Simulation summary

RbPrCdTe3 in Cmcm by DD-r2SCANH (remark: 4f levels left out) → offset of the lowest direct gap above the band gap computed with DD-r²SCANH 0.09 eV
Ag2Ga2Te3S in C2 by DD-r2SCANH with spin-orbit coupling → offset of the lowest direct gap above the band gap computed with DD-r²SCANH 0.00 eV